Computed values

DFT-r2SCAN gives TeSe in P1 a net magnetic moment μ of 0.00 μB per atom.
r2SCAN+rVV10 predicts that tetragonal Mg₂HgCdSe₄ in I4̄, tetragonal has a net magnetic moment μ of 0.00 μB per atom.
DFT-r2SCAN predicts that Hf3Rh4Si4 in Immm has a net magnetic moment μ of 0.00 μB per atom.
DFT-HSE06 gives triclinic La₈Ga₇MoO₂₄ in P1̄, triclinic a net magnetic moment μ of 0.07 μB per atom.
DFT-r2SCAN predicts that cubic Ta₂TcOs in Fm3̄m, cubic has a net magnetic moment μ of 0.00 μB per atom.
DFT-r2SCAN gives orthorhombic CaAg₅In₇ in Imm2, orthorhombic a net magnetic moment μ of 0.00 μB per atom.
DFT-r2SCAN gives hexagonal BaAuGa in P6₃/mmc, hexagonal a net magnetic moment μ of 0.00 μB per atom.
DFT-r2SCAN predicts that ScZn2 in P63/mmc has a net magnetic moment μ of 0.00 μB per atom.
DFT-r2SCAN gives orthorhombic LiSr₂Ge₃ in Pnnm, orthorhombic a net magnetic moment μ of 0.00 μB per atom.
r2SCAN+rVV10 predicts that hexagonal Nb₃SeS₃ in P6₃/m, hexagonal has a net magnetic moment μ of 0.00 μB per atom.
DFT-r2SCAN gives triclinic ZrIr₇N₁₆ in P1, triclinic a net magnetic moment μ of 0.00 μB per atom.
r2SCAN+rVV10 predicts that α-silver aluminium oxide has a net magnetic moment μ of 0.00 μB per atom.